Q: What does r2SCAN give for the (11-20) surface of Rb4BeP2 (R-3m) (5.7 Å film)?
A: The electron affinity (EA) is 1.0 eV.

Q: What does HSE12s give for Fe4PtNi(110) (Pmmm) (8.3 Å slab)?
A: The DOS within ~0.2 eV of E_F is 0.303 states/eV per atom, the near-E_F spin polarization is -8.35 % and the maximum local spin moment is 3.505 μ_B.